Simulation summary

According to r²SCAN-D4//PBE0-D3(BJ), gaseous TiCl has an energy of the broken-symmetry doublet relative to the quartet of 54.4 kJ/mol.

According to LAK on r²SCAN geometries, an O atom (bonded to 1 In, 1 Ga and 2 Zn; 2.85 Å from the defect) at an O vacancy holding two H (charge +2; as one H on metal and a hydroxyl; the missing O was bonded to 2 In and 2 Zn; nearest metals Zn at 1.9 Å, In at 2.2 Å, In at 2.2 Å, Zn at 2.6 Å and Zn at 3.5 Å) in amorphous InGaZnO_x (In/Ga/Zn molar ratio 2/1/1) (remark: such values missed their lab check; a learned potential made the glass) has a quadrupole coupling C_Q of ¹⁷O of -2.25 MHz.

According to CCSD(T)//ωB97X-D3(BJ), the reaction TeCl(SH)(g) + e⁻ → TeCl⁺(g) + SH(g) + 2e⁻ (remark: not checked against measurements) has a thermochemical threshold energy at 0 K of 11.03 eV.

According to scalar-relativistic r²SCAN, an isolated pair of neutral Xe and Hg atoms (lowest electronic state found, spin-unrestricted) has a net number of unpaired spins (0.4 Å apart) of 4, a net number of unpaired spins (0.45 Å apart) of 4, a net number of unpaired spins (0.5 Å apart) of 2, a net number of unpaired spins (0.6 Å apart) of 4, a net number of unpaired spins (0.7 Å apart) of 2 and a net number of unpaired spins (0.8 Å apart) of 4.

At the ωB97M-V/SMD//B3LYP-D4 level, the aqueous cleavage of the Si-Si bond of SiF-Si under the dimer of a nine-atom cage cut from Si(100) and capped with H (a cluster model of silicon) by water (microsolvated by 3 additional waters, in pure water, direct adduct-free channel) (remark: this method missed its lab check; a structure keeps a stray imaginary mode; the vibrations don't confirm a saddle; a lower path may exist) shows a gas-phase electronic part of the Gibbs energy barrier at 25 °C of 128.0 kJ/mol, a continuum solvation part of the Gibbs energy barrier at 25 °C of -73.8 kJ/mol, a zero-point part of the Gibbs energy barrier at 25 °C of -5.2 kJ/mol, a thermal enthalpy part of the Gibbs energy barrier at 25 °C of -1.0 kJ/mol and an entropic (-TΔS) part of the Gibbs energy barrier at 25 °C of 47.8 kJ/mol.

At the optB88-vdW//rev-vdW-DF2 level, *CH$_3$CH(CH$_2$)OH → *CH$_3$C(CH$_2$)OH + *H over Mo(110) (remark: not checked against measurements) shows a reaction energy (each species adsorbed separately) of -0.45 eV.

At the one-shot HSE06 on r²SCAN+rVV10 orbitals and geometries level, a free-standing (010) film of 6 cation layers cut from polar orthorhombic (Pca21) ZrO2 (polar axis c, with 3 H2O taken up on each face per 27 Å² cell) (remark: the same calculation in r2SCAN+rVV10 missed its lab check) shows a surface energy (mean of both faces, relative to the crystal and free H2O at 0 K) of -0.32 J/m2 and an energy change from the bare film (per H2O taken up, negative if favorable) of -1.155 eV.

According to r²SCAN, the ($\mathrm{H_{i}}$ + $\mathrm{Al_{Hf}}$) complex in o-HfO$_2$ (Pca2$_1$) (charge state -2, C1 symmetry) has a bond length H-Hf (the shortest at the defect, 96-site cell, one k-point) of 1.978 Å and a net spin moment of 0 μB.

According to ωB97M-V//ωB97X-D3(BJ), the dissociation of gas-phase AlH(OH$_2$)⁺ into Al(OH$_2$)⁺ and H (remark: not checked against measurements) has a dissociation energy at 0 K of 1.11 eV.

At the HSE06 ΔSCF on r²SCAN geometries level, an O atom (neighbours Ga at 1.81 Å (which has 4 O), In at 2.06 Å (5 O), In at 2.14 Å (5 O); 2.72 Å from the defect) at interstitial H (charge -1; as H on metal; nearest metals In at 1.8 Å, In at 2.0 Å, Ga at 3.0 Å, Ga at 3.0 Å and In at 3.1 Å) in amorphous InGaZnO4 (remark: not checked against measurements; a learned potential made the glass; usually not the lowest form at this charge; includes a lasting rearrangement of the glass; without the cell's charged background, about 0.2 eV higher per unit of positive charge) shows a core-level O 1s binding-energy shift (relative to its element's mean in the defect-free film) of -0.39 eV.

At the transition-state theory on rev-vdW-DF2//r²SCAN+rVV10 level, the reaction Ru(chd)(CO)3 → C9H7O3Ru* + H* (by C-H scission; Ru(chd)(CO)3 = tricarbonyl(1,3-cyclohexadiene)ruthenium) at a full inhibitor layer of butanal (bound by butanal → C4H7O* + ½ H2; 3.8 per nm²) on clean Ru(0001) surface (in-plane cell area 1.57 nm², pressure of the gas 10 Pa) (remark: not checked against measurements; the inhibitors move aside, over an unknown barrier; with estimated vibrations) shows a log10 of the rate constant of the reaction from the adsorbed state in s⁻¹ (250 °C) of -1.0.

At the r²SCAN level, a Ga atom (bonded to 4 O; 3.43 Å from the defect) at an O vacancy (charge +2; the missing O was bonded to 2 In, 1 Ga and 1 Zn; nearest metals In at 2.2 Å, Ga at 2.3 Å, In at 2.3 Å, Zn at 2.9 Å and Zn at 3.4 Å) in amorphous InGaZnO_x (In/Ga/Zn molar ratio 2/1/3) (remark: such values missed their lab check; a learned potential made the glass; includes a lasting rearrangement of the glass; the sign means little, as η is near 1) shows a quadrupole coupling C_Q of ⁷¹Ga of -17.5 MHz and a field-gradient asymmetry η of 0.91.

According to transition-state theory on r²SCAN-D4//PBE0-D3(BJ), the gas-phase reaction GaCl2(NEt2) → GaHCl2 + EtN=CHMe (remark: not checked against measurements) has a log10 of the high-pressure rate constant in s⁻¹ (200 °C) of -3.4, a log10 of the high-pressure rate constant in s⁻¹ (300 °C) of -0.4 and a log10 of the high-pressure rate constant in s⁻¹ (400 °C) of 1.6.

At the RPBE//rev-vdW-DF2 level, the reaction 2 Al3Ti(s) + Al(CH3)2Cl(g) → 1/3 AlCl3(s) + 2 TiC(s) + 20/3 Al(s) + 3 H2(g) (remark: this method missed its lab check, putting depositions too far uphill) shows an electronic reaction energy of 1.24 eV, a reaction free energy with each gas at 1 bar (200 °C) of -0.05 eV, a reaction free energy with each gas at 1 bar (300 °C) of -0.20 eV and a reaction free energy with each gas at 1 bar (400 °C) of -0.37 eV.

According to LC-ωPBE-D3(BJ)/SMD//B3LYP-D4, the aqueous cleavage of the Si-C bond of SiF3-CH3 (a cluster model of a low-k organosilicate) by HF2⁻ (4 further explicit waters, etchant at 1 mol/L, associative path) (remark: this method missed its lab check) has a Gibbs energy barrier at 25 °C (largest rise from the reactants or any minimum reached first) of 116.1 kJ/mol and a log10 of the Eyring rate per bond in s⁻¹ (25 °C, 1 mol/L of etchant) of -7.6.

At the PBE0-D3(BJ) on r²SCAN+rVV10 geometries level, the reaction P=O + HF → P(F)-OH of one molecule with one P=O bond in phosphosilicate glass with one P to eight Si (modelled as Si32P4O74) (mean over 3 typical bonds) (remark: the same calculation in r2SCAN+rVV10 missed its lab check on reaction energies; the glass is a bond-switching model) shows a reaction energy (from the free gas and the empty glass, negative if favourable) of 0.13 eV.